Calculated properties

| Formula | Symmetry | Theory | Transparency bandwidth above the lowest plasmon energy [eV] | Hyperbolic window width ΔE [eV] | C*_ab | Lightness index L* | a* | Color coordinate b* |
|---|---|---|---|---|---|---|---|---|
| monoclinic CaTeBrF | P2_1/m, no. 11 | r2SCAN+rVV10 | 0.06 | 0.97 | 9 | 57 | -9 | -2 |
| SrGaN | P4/nmm | r2SCAN | 0.00 | 0.31 | 17 | 59 | 11 | 12 |